formula & symmetry & method & result \\
\hline
SrIrSn2 & P21/m & r²SCAN & states at the Fermi level per eV per atom of its element (Sr 4d) 0.42; states at the Fermi level per eV per atom of its element (Ir 5d) 0.50; states at the Fermi level per eV per atom of its element (Sn 5s) 0.040; states at the Fermi level per eV per atom of its element (Sn 5p) 0.41 \\
TaV₂C₂ & No. 166 & r²SCAN & absorption of a small sphere in water (400 to 700 nm) 13 μm²/μm³; absorption of a small sphere in water (700 to 1350 nm) 5.1 μm²/μm³ \\
SnGeS2 & Pm & HSE06 & computed band gap 0.44 eV \\
Ba9Y2Si6O24 & R-3 & r²SCAN & energy above hull 5 meV/atom; cohesive energy 6.33 eV/atom; density 5.05 g/cm³ \\
La₂Pd₆SnB & No. 166 & r²SCAN & unscreened plasma energy of free electrons 2.87 eV; least unscreened plasma energy over polarisations 2.31 eV; lowest plasmon 10.54 eV; sunlight absorbed by an opaque piece 47 %; daylight through a 10 nm film 31 %; width of hyperbolic range 0.00 eV \\
FePaAsO5 & C2/c & r2SCAN+U & electron mass (along b) 25 m_e; electron mass (at 18° from c) 34 m_e \\
MgZrRh2 & P4/mmm & r²SCAN & states at the Fermi level 0.30 per eV per atom \\
Y4As3Te & Pmmm & r2SCAN+rVV10 & states at the Fermi level per eV per atom of its element (Y 4d) 0.38; states at the Fermi level per eV per atom of its element (As 4s) 0.002; states at the Fermi level per eV per atom of its element (As 4p) 0.063; states at the Fermi level per eV per atom of its element (Te 5s) 0.002; states at the Fermi level per eV per atom of its element (Te 5p) 0.064 \\